Formula, Space group, Case, Theory, Vacuum work function [eV]
AuFe (100) surface, "P4/mmm, No. 123", -, DFT (r2SCAN), 4.26
Ti2ReIn, Fm-3m, (331) surface, DFT (r2SCAN), 4.27
N2OZr6 (112) surface, "Pnnm, No. 58", -, DFT (r2SCAN), 3.37
Fe5GaPt6 (121) surface, "Immm, No. 71", -, DFT (r2SCAN), 4.50